First-principles data

PBE run on H–Si(O)–CH2–Si–F dimers finished: destabilization energy from strain and crowding = 1.10 eV per dimer, ionization energy = 4.73 eV
PBE run on HO–Si(O)(O)–Si–CCH dimers at −1% strain finished: destabilization energy from strain and crowding = 0.58 eV per dimer, ionization energy = 4.15 eV
PBE run on H2N–Si–NH–Si(O)(O)–CH3 dimers at −1% strain finished: destabilization energy from strain and crowding = 0.88 eV per dimer, ionization energy = 3.68 eV
PBE run on H3C–Si(O)(O)–O–Si–SH dimers at +1% strain finished: destabilization energy from strain and crowding = 0.59 eV per dimer
PBE run on dimer-reconstructed surface with H2N–Si–CH2–Si(NH)(O)–F units at an applied strain of +1.5% finished: destabilization energy from strain and crowding = 0.87 eV per dimer, ionization energy = 4.23 eV
PBE run on H3CO–Si–Si–NH2 surface dimer under +1.8% strain finished: destabilization energy from strain and crowding = 0.18 eV per dimer, ionization energy = 3.77 eV
PBE run on H3C–Si–NH–Si(O)–Br dimers at +0.5% strain finished: destabilization energy from strain and crowding = 1.00 eV per dimer, ionization energy = 4.65 eV
PBE run on +1% strained H-Si(O)-O-Si-SH dimer finished: destabilization energy from strain and crowding = 0.69 eV per dimer, ionization energy = 4.91 eV